DFT results

When NbSi4C5 [I-4m2] is calculated with r²SCAN, the D(E) averaged from about 0.2 eV below to about 0.2 eV above EF is 0.319 states/eV per atom, the GH is 120.1 GPa, the isotropic Young's modulus in the Voigt–Reuss–Hill (VRH) scheme is 303.7 GPa, the elastic constant C11 is 448.7 GPa, the elastic constant C12 is 39.75 GPa and the elastic constant C13 is 147.9 GPa.
We ran SOGGA11 on Rh2ZnAl [Fm-3m] and found that its D(E) averaged from about 0.2 eV below to about 0.2 eV above EF is 0.295 states/eV per atom and its average vF is 7.480 10⁵ m/s.
When Ba2ZnIn3 [Cm] is calculated with PBEsol+D3(BJ), the D(E) averaged from about 0.2 eV below to about 0.2 eV above EF is 0.523 states/eV per atom.
We ran PBEsol+SOC on Pt4Au [C2/m] and found that its D(E) averaged from about 0.2 eV below to about 0.2 eV above EF is 1.265 states/eV per atom.
When CaSc2AlO [P4/mmm] is calculated with SCAN+rVV10, the D(E) averaged from about 0.2 eV below to about 0.2 eV above EF is 0.501 states/eV per atom.
We ran WC on Y2Ru3Ni [R-3m] and found that its D(E) averaged from about 0.2 eV below to about 0.2 eV above EF is 0.728 states/eV per atom.
When Ag4SnBi [F-43m] is calculated with r²SCAN-L, the D(E) averaged from about 0.2 eV below to about 0.2 eV above EF is 0.392 states/eV per atom.
When SrIrZn2 [R3m] is calculated with SCAN, the D(E) averaged from about 0.2 eV below to about 0.2 eV above EF is 0.484 states/eV per atom and the average vF is 4.420 10⁵ m/s.
When BaCd2AuZn [I4mm] is calculated with vdW-DF-cx, the D(E) averaged from about 0.2 eV below to about 0.2 eV above EF is 0.608 states/eV per atom.
When TiCoAl [I4mm] (-1.5% uniaxial strain along [001]) is calculated with GGA-PBEsol, the D(E) averaged from about 0.2 eV below to about 0.2 eV above EF is 0.956 states/eV per atom, the average vF is 2.236 10⁵ m/s, the free-carrier plasma energy averaged over all directions is 3.433 eV, the basal-plane Drude plasma energy ħω_p is 3.336 eV, the free-carrier plasma energy in the c direction is 3.619 eV and the (ρλ)_avg over directions is 11.94 10⁻¹⁶ Ω m².
We ran HSEsol on Ta2VCo2Cu [C2/m] and found that its D(E) averaged from about 0.2 eV below to about 0.2 eV above EF is 0.633 states/eV per atom.
We ran HSE12s on Lu3YO [Pm-3m] (at 0.5 GPa) and found that its D(E) averaged from about 0.2 eV below to about 0.2 eV above EF is 1.183 states/eV per atom.
We ran SG4 on Zr3Mo3N4 [R32] and found that its D(E) averaged from about 0.2 eV below to about 0.2 eV above EF is 0.511 states/eV per atom.
When V6ZnSb [Pm-3] is calculated with r²SCAN+SOC, the D(E) averaged from about 0.2 eV below to about 0.2 eV above EF is 1.587 states/eV per atom.
We ran r²SCAN+SOC on Ti2InGa [P4/mmm] and found that its D(E) averaged from about 0.2 eV below to about 0.2 eV above EF is 0.677 states/eV per atom.
We ran HISS on Cu3Au-type Pt3In and found that its D(E) averaged from about 0.2 eV below to about 0.2 eV above EF is 0.535 states/eV per atom and its average vF is 5.300 10⁵ m/s.
When hexagonal NbB2 (+2.4% shear strain between [11-20] and [0001]) is calculated with r²SCAN+D3(BJ)+SOC, the D(E) averaged from about 0.2 eV below to about 0.2 eV above EF is 0.322 states/eV per atom, the average vF is 8.636 10⁵ m/s, the strain energy Es is 4.052 meV per atom and the shear stress σs is 5.824 GPa.
We ran r²SCAN-L on AlTiPt6 [P4/mmm] (on the lattice of MgTiPt6) and found that its D(E) averaged from about 0.2 eV below to about 0.2 eV above EF is 0.541 states/eV per atom.
When BaMg2Au [Cmcm] is calculated with GGA-PBEsol (remark: doubtful), the D(E) averaged from about 0.2 eV below to about 0.2 eV above EF is 0.529 states/eV per atom.
When Ru2CuNi [P4mm] is calculated with MS1, the D(E) averaged from about 0.2 eV below to about 0.2 eV above EF is 1.084 states/eV per atom and the average vF is 3.479 10⁵ m/s.
We ran BLYP on CoPtSi4 [P4/mmm] and found that its D(E) averaged from about 0.2 eV below to about 0.2 eV above EF is 0.246 states/eV per atom.
When ScAuGe [P6_3mc] is calculated with GGA-PBEsol, the D(E) averaged from about 0.2 eV below to about 0.2 eV above EF is 0.311 states/eV per atom.
We ran PBEsol+SOC on CsNaSn2Sb2 [P-3m1] and found that its D(E) averaged from about 0.2 eV below to about 0.2 eV above EF is 0.465 states/eV per atom.
When NbRu3 [I4/mmm] is calculated with HSE, the D(E) averaged from about 0.2 eV below to about 0.2 eV above EF is 0.800 states/eV per atom and the average vF is 5.674 10⁵ m/s.
We ran HSE on ZrSe [P63/mmc] and found that its D(E) averaged from about 0.2 eV below to about 0.2 eV above EF is 0.224 states/eV per atom.
When YZrPSe [R3m] is calculated with DFT-LDA, the D(E) averaged from about 0.2 eV below to about 0.2 eV above EF is 0.305 states/eV per atom and the average vF is 3.463 10⁵ m/s.
We ran BEEF-vdW on YHfPt4Zn2 [P-6m2] and found that its D(E) averaged from about 0.2 eV below to about 0.2 eV above EF is 0.411 states/eV per atom.
When TaTiVSi6 [Fmm2] is calculated with GGA-PBEsol, the D(E) averaged from about 0.2 eV below to about 0.2 eV above EF is 0.444 states/eV per atom, the GH is 114.9 GPa, the isotropic Young's modulus in the Voigt–Reuss–Hill (VRH) scheme is 282.2 GPa, the νH is 0.228, the polycrystalline P-wave velocity is 7.340 km s⁻¹ and the S-wave velocity of the polycrystalline material is 4.357 km s⁻¹.
When Sn2PbSi [I-42d] (-1% uniaxial strain along [110]) is calculated with r²SCAN, the D(E) averaged from about 0.2 eV below to about 0.2 eV above EF is 0.042 states/eV per atom, the strain energy Es is 0.687 meV per atom and the axial stress under uniaxial loading (tensile positive) is -0.701 GPa.
We ran WC on ZrTiSi [I4/mmm] (+2.4% biaxial strain in the (001) plane) and found that its D(E) averaged from about 0.2 eV below to about 0.2 eV above EF is 1.110 states/eV per atom.
When FeNiP [P-62m] (+1.8% shear strain between [11-20] and [0001]) is calculated with r²SCAN, the D(E) averaged from about 0.2 eV below to about 0.2 eV above EF is 0.607 states/eV per atom, the spin polarization around the Fermi energy is -38.38 %, the maximum atom-resolved spin moment is 2.384 μ_B, the strain energy Es is 0.964 meV per atom and the shear stress σs is 1.581 GPa.
We ran PBEsol+D3(BJ) on Ca2Li3Ga [Cm] and found that its D(E) averaged from about 0.2 eV below to about 0.2 eV above EF is 0.610 states/eV per atom.